DFT results

HSE06 at r²SCAN's lattice predicts that the complex formed by a N dopant on a P site and the H interstitial (N$_{P}$–H$_{i}$) in cubic GaP (charge -1, C2v symmetry, local vibrational mode: the 3rd highest of 6, a bend or wag of H across its bonds to Ga and Ga) (remark: the cell may be too small) has a harmonic vibrational frequency (64-site supercell, single k-point) of 798 cm-1. HSE06 (partly with r²SCAN force constants) + T-matrix and Boltzmann transport gives a S dopant on a Ge site (S$_{Ge}$) in zinc-blende GeSi (ordered model, charge q = 0) (remark: the same calculation in r2SCAN missed its lab check; rough, as it's largely extrapolated to long waves; rough, as its electronic state depends on the k-points; the real, disordered material conducts heat much less well; rough, as a distortion around the defect is nearly unstable; the force constants are rough) a phonon thermal conductivity at 300 K and a defect density of 1 × 10²¹ cm⁻³ of 6.30 W m⁻¹ K⁻¹. HSE06 on r²SCAN geometries gives an In atom (bonded to 6 O; 3.80 Å from the defect) at interstitial H (charge -1; as H on metal; nearest metals Zn at 1.6 Å, Zn at 1.7 Å, In at 2.9 Å, In at 3.3 Å and Zn at 3.6 Å) in amorphous In-Zn oxide (In:Zn = 2:1) (remark: such values missed their lab check, which had only other elements; a learned potential made the glass; usually not the lowest form at this charge; includes a lasting rearrangement of the glass) a QCC C_Q for In-115 of 236 MHz. harmonic transition-state theory on rev-vdW-DF2 gives scission of surface-bound CH$_{3}$OH into surface-bound CH$_{3}$ and OH on the Si/Ti termination of Ti$_{5}$Si$_{3}$(0001) (remark: this method missed its lab check on barriers; the program warned about an electronic state) a decadic logarithm of the forward rate coefficient in s⁻¹ at 200 °C of 6.8, a decadic logarithm of the forward rate coefficient in s⁻¹ at 300 °C of 7.9, a decadic logarithm of the forward rate coefficient in s⁻¹ at 400 °C of 8.7, a log10 of the backward rate constant in site⁻¹ s⁻¹ at 300 °C and unit coverages of -20.0 and a log₁₀ of the surface reaction probability per collision from the gas phase at 300 °C of -0.1.